{"compound": "a-SiO₂ (4.1 OH/nm²)", "system": "C atom (in C11H24N3Zr; bonded to 3 H and N; C-N 1.44 Å; one of 2 alike) of reacted ZrCp(NMe2)3 (turned into C11H24N3Zr (with H from the slab, on O)), coverage 0.69 per nm²", "method": "r²SCAN on r²SCAN+rVV10 geometries", "remark": "one small patch, and a learned potential made the glass; the surface is metastable, as it has a lower form; other products may be lower", "Bader charge of C (ground state) [e]": 0.43, "Bader charge of C (with the core hole, counting its charge) [e]": -0.71, "adsorbate's gain of Bader electrons with the core hole (which overstates the charge transfer)": 0.06, "range of the initial-state C 1s shifts over the like atoms (highest less lowest) [eV]": 0.08}
{"compound": "bare Ru(0001) surface", "system": "C atom (in C14H16Ru; bonded to 2 H and 2 C; one of 2 alike) of reacted Ru(EtCp)2 (split into C14H16Ru (on Ru) and 2 × H (on Ru)), coverage 0.99 per nm²", "method": "r²SCAN on r²SCAN+rVV10 geometries", "remark": "other products may be lower", "Bader charge of C (ground state) [e]": 0.09, "range of the initial-state C 1s shifts over the like atoms (highest less lowest) [eV]": 0.11}